Computed values

With rev-vdW-DF2, we obtain for an ordered monolayer of the thiol C6H6S (R-SH → RS* + ½ H2, R = phenyl) on bare β-Mo2N(001) (3.69 molecules per nm², 2 per cell) (remark: r2SCAN+rVV10's magnetism here may be an artefact; a ring has leant over, and binds through its carbons) an average number of bonds anchoring the adsorbate to the surface of 5 per molecule, a bond length ⟨r(S_mol–Mo_surf)⟩ of 2.57 Å and a bond length ⟨r(C_mol–Mo_surf)⟩ of 2.46 Å.
With rev-vdW-DF2, we obtain for an ordered monolayer of the carboxylic acid C7H6O2 (R-COOH → RCOO* + ½ H2, R = phenyl) on clean niobium (110) surface (packing density 3.72 molecules/nm², 2 per supercell) (remark: a carboxylate has bent over, and binds through its carbon too) an average number of bonds anchoring the adsorbate to the surface of 8 per molecule, a bond length ⟨r(O_mol–Nb_surf)⟩ of 2.22 Å and a bond length ⟨r(C_mol–Nb_surf)⟩ of 2.50 Å.
With rev-vdW-DF2, we obtain for an ordered monolayer of the amine C6H7N (R-NH2 → RNH2*, R = phenyl) on clean tungsten (110) surface (packing density 3.54 molecules/nm², 1 per supercell) (remark: a ring has leant over, and binds through its carbons) an average number of bonds anchoring the adsorbate to the surface of 6 per molecule and a bond length ⟨r(C_mol–W_surf)⟩ of 2.39 Å.
With rev-vdW-DF2, we obtain for an ordered monolayer of the sulfonic acid C6H6O3S (R-SO3H → RSO3* + H*, R = phenyl, H* on a surface anion) on clean (10-10) facet of AlN (packing density 2.59 molecules/nm², 2 per supercell) an average number of bonds anchoring the adsorbate to the surface of 2 per molecule and a bond length ⟨r(O_mol–Al_surf)⟩ of 1.89 Å.